Simulation summary

tungsten, film, in (110) orientation,, about 13 Å thick, with Ag for the outermost W by PBEsol => density of states within about 0.2 eV of the Fermi energy 0.636 states/eV per atom
hexagonal zirconium mononitride (P6$_{3}$/mmc, hexagonal) by revPBE => density of states within about 0.2 eV of the Fermi energy 0.336 states/eV per atom, ⟨v$_{F}$⟩ 5.766 10⁵ m/s
orthorhombic Ti$_{2}$IrNiSi$_{2}$(100) surface (Pmn2$_{1}$, orthorhombic), 3.7 Å film by PBEsol => density of states within about 0.2 eV of the Fermi energy 1.016 states/eV per atom
MnNiAl2 (P4/mmm) by LDA => density of states within about 0.2 eV of the Fermi energy 0.471 states/eV per atom, ⟨v$_{F}$⟩ 4.253 10⁵ m/s, spin polarization near E$_{F}$ -34.46 %, largest on-site spin moment 1.848 μ_B
B2 NiAl (Pm-3m) by RPBE => density of states within about 0.2 eV of the Fermi energy 0.411 states/eV per atom, ⟨v$_{F}$⟩ 7.377 10⁵ m/s
δ′-dititanium nitride(110) surface, 4.4 Å film by PBE => density of states within about 0.2 eV of the Fermi energy 1.255 states/eV per atom
orthorhombic Ag$_{2}$CuSn(100) surface (Pmn2$_{1}$, orthorhombic), 9.2 Å film by PW91 => density of states within about 0.2 eV of the Fermi energy 0.268 states/eV per atom
half-Heusler MgPtSb by PBEsol => density of states within about 0.2 eV of the Fermi energy 0.424 states/eV per atom, ⟨v$_{F}$⟩ 7.873 10⁵ m/s
orthorhombic WMoSi$_{4}$(010) surface (Cmmm, orthorhombic), 11.8 Å film by PBE => density of states within about 0.2 eV of the Fermi energy 0.414 states/eV per atom
trigonal MnVBi$_{2}$(11$\bar{2}$0) surface (P$\bar{3}$m1, trigonal), 6.3 Å film by PBE => density of states within about 0.2 eV of the Fermi energy 0.896 states/eV per atom, spin polarization near E$_{F}$ 34.44 %, largest on-site spin moment 3.693 μ_B
tetragonal yttrium tetraboride(100) surface (P4/mbm, tetragonal), 7.0 Å film by PBE (remark: doubtful) => density of states within about 0.2 eV of the Fermi energy 0.175 states/eV per atom
fcc copper(111) surface, 12.3 Å film by r²SCAN => density of states within about 0.2 eV of the Fermi energy 0.294 states/eV per atom
omega-zirconium(0001) surface, 5.2 Å film by PBE => density of states within about 0.2 eV of the Fermi energy 1.603 states/eV per atom
tetragonal Al$_{3}$Sn(100) surface (I4/mmm, tetragonal), 6.4 Å film by revPBE+SOC => density of states within about 0.2 eV of the Fermi energy 0.437 states/eV per atom
trigonal Ir$_{2}$Pd$_{2}$GeSi (P3m1, trigonal) by LDA => density of states within about 0.2 eV of the Fermi energy 0.530 states/eV per atom
monoclinic PtNiGe$_{2}$ (P2$_{1}$/m, monoclinic) by PBEsol => density of states within about 0.2 eV of the Fermi energy 0.358 states/eV per atom